1. chalcopyrite MgSnAs$_{2}$: DFT (r2SCAN) ⟨ε$_{static}$⟩ 12.0, mean polar phonon frequency 32 meV, average phonon energy ⟨ħω⟩ 22 meV
2. Cu1 Ge1 S7 Y3 in P6$_{3}$, No. 173: DFT (r2SCAN) ⟨ε$_{static}$⟩ 15.2, mean polar phonon frequency 34 meV, average phonon energy ⟨ħω⟩ 26 meV
3. chalcopyrite ZnGeAs2 in I-42d: DFT (r2SCAN) ⟨ε$_{static}$⟩ 15.1, mean polar phonon frequency 33 meV, average phonon energy ⟨ħω⟩ 22 meV
4. Ba4 S1 Se1 Te2 in P2/m, No. 10: DFT (r2SCAN) ⟨ε$_{static}$⟩ 12.1, mean polar phonon frequency 22 meV, average phonon energy ⟨ħω⟩ 12 meV
5. hexagonal InGaO$_{3}$ in P6$_{3}$/mmc, No. 194: DFT (r2SCAN) ⟨ε$_{static}$⟩ 11.3, mean polar phonon frequency 71 meV, average phonon energy ⟨ħω⟩ 45 meV
6. Ca2 O4 Sn1 in Pbam, No. 55: DFT (r2SCAN) ⟨ε$_{static}$⟩ 11.6, mean polar phonon frequency 67 meV, average phonon energy ⟨ħω⟩ 41 meV
7. Cu1 La3 Se7 Sn1 in P6$_{3}$, No. 173: DFT (r2SCAN) ⟨ε$_{static}$⟩ 16.8, mean polar phonon frequency 21 meV, average phonon energy ⟨ħω⟩ 16 meV
8. Zr2N2S in P63/mmc: DFT (r2SCAN) ⟨ε$_{static}$⟩ 21.5, mean polar phonon frequency 69 meV, average phonon energy ⟨ħω⟩ 44 meV
9. pyrite-type MgO$_{2}$: DFT (r2SCAN) (remark: The zero-point shift is larger than 1.5 eV, far beyond any that we have tested, so it's doubtful) ⟨ε$_{static}$⟩ 6.2, mean polar phonon frequency 72 meV, average phonon energy ⟨ħω⟩ 53 meV
10. N2 O3 Ti3 in Cmcm, No. 63: DFT (r2SCAN) ⟨ε$_{static}$⟩ 36.3, mean polar phonon frequency 91 meV, average phonon energy ⟨ħω⟩ 51 meV
11. AgAuP3 in C2/m: DFT (r2SCAN) (remark: By 300 K the gap moves by over half of itself, which is too much for a theory of second order) ⟨ε$_{static}$⟩ 16.0, mean polar phonon frequency 8 meV, average phonon energy ⟨ħω⟩ 28 meV
12. Mg1 Se8 Zn7 in F-43m, No. 216: DFT (r2SCAN) ⟨ε$_{static}$⟩ 9.1, mean polar phonon frequency 32 meV, average phonon energy ⟨ħω⟩ 20 meV